r²SCAN + spin-orbit coupling predicts that C₂₄H₁₆N₂ (P-1) has a VB spin splitting of 0.00 meV, a valence-band linear Rashba/Dresselhaus spin-splitting coefficient of 0.00 eV Å, a spin-orbit-induced spin splitting in the conduction band of 0.00 meV and a k-linear conduction-band spin-splitting coefficient of 0.00 eV Å.
r2SCAN predicts that GdPdCd intermetallic (P-62m) has a shear modulus of 26.5 GPa, a Young's modulus of elasticity of 72.3 GPa, a Poisson ratio of 0.36, a density ρ of 9.47 g/cm³, a bulk modulus (K) of 86.8 GPa and an elastic anisotropy index Aᵁ of 0.65.
r²SCAN+rVV10 predicts that C₉H₁₅GdO₁₂ (Cc) has a convex hull distance ΔE_hull of 69 meV per atom, a cohesive energy Ec of 4.90 eV per atom and a density ρ of 2.58 g/cm³.
r2SCAN predicts that Sr₂LaMg intermetallic (P4mm) has an elastic stiffness C11 of 33.3 GPa, an elastic stiffness C12 of 11.1 GPa, an elastic stiffness C13 of 12.3 GPa, an elastic stiffness C33 of 25.3 GPa, an elastic stiffness C44 of 14.5 GPa and an elastic stiffness C66 of 14.9 GPa.
r²SCAN+rVV10 gives SrZrBi₂ intermetallic (R-3m) an interband ε2 averaged over 800–2500 nm of 19.
r2SCAN gives Ba₃Sc₂TaO₉ (barium scandium tantalum oxide) (P-3m1) a DOS at the Fermi level of 0.29 per eV per atom.
r2SCAN predicts that CaNiCu₂Ga₄ intermetallic (R-3m) has a Cu–Ga nearest-neighbor distance of 2.49 angstrom, a Ni–Ga nearest-neighbor distance of 2.53 angstrom and a Ca–Ga nearest-neighbor distance of 3.08 angstrom.
r2SCAN predicts that Ti₅MoAl₂ intermetallic (I4/mmm) (remark: metallic, and in good metals electrons carry most of the heat) has a bulk/shear modulus ratio of 2.04, a longitudinal wave velocity of 6.59 km/s, a shear-wave speed cs of 3.59 km/s, a mean sound velocity vm of 4.00 km/s, a Debye temperature of 469 K and a minimum lattice thermal conductivity κ_min of 1.2 W m-1 K-1.
r²SCAN+rVV10 gives CdCN₃H₆Br₃ (C2/c) a per-atom electron population of the occupied Cd(4d) states of 10, a barycentre of the filled part of the Cd 4d band referenced to the valence band edge Ev of -6.97 eV, a per-atom electron population of the occupied C(2p) states of 1.8, a barycentre of the filled part of the C 2p band referenced to the valence band edge Ev of -6.50 eV, a per-atom electron population of the occupied N(2p) states of 4.2 and a barycentre of the filled part of the N 2p band referenced to the valence band edge Ev of -5.39 eV.
r2SCAN gives Sc₄Co₃Pt intermetallic (Pmmm) an average volume per atom of 16.2 Å^3/atom.
r²SCAN+rVV10 gives BaTeS₂ (Imm2) a ⟨q_Bader⟩(Ba) of 1.48 e, a ⟨q_Bader⟩(Te) of 0.35 e and a ⟨q_Bader⟩(S) of -0.92 e.
r2SCAN predicts that Co2Rh5Pt2 (C2/m) has a DOS at the Fermi level of 1.01 per eV per atom.
HSE06 gives Ag4(SO4)Te (P213) a calculated smallest valence-to-conduction band separation at the same k-point of 1.89 eV, a bandgap calculated with spin–orbit coupling (SOC) of 1.73 eV and a calculated direct band gap with SOC of 1.81 eV.
r2SCAN predicts that La₃Ag₃Ga₂ intermetallic (Cmcm) has a lightness (L*) of 79, a CIELAB red-green coordinate a* of -2, a colour coordinate b* of 5 and a chroma C* of 5.
r2SCAN predicts that Ta₄Ir₅Al intermetallic (Pmmm) has a volume-normalised absorption cross-section of a small spherical particle in water over 400–700 nm of 10 μm²/μm³ and a volume-normalised absorption cross-section of a small spherical particle in water over 700–1350 nm of 7.0 μm²/μm³.
r2SCAN gives Au₂ZnGa₂ intermetallic (P6₃/mmc) a reflectivity (450 nm) of 70 %, a reflectivity (550 nm) of 65 %, a reflectivity (633 nm) of 65 % and a reflectivity (650 nm) of 65 %.